DFT (r2SCAN) run on orthorhombic Al₆Ir₂CoNb₂Ti (Cmmm) finished: mean distance from Nb to its 12 nearest neighbours = 2.872 Å
DFT (r2SCAN) run on triclinic Ga₂Ni₈NbTi (P1̄) finished: mean distance from Nb to its 12 nearest neighbours = 2.579 Å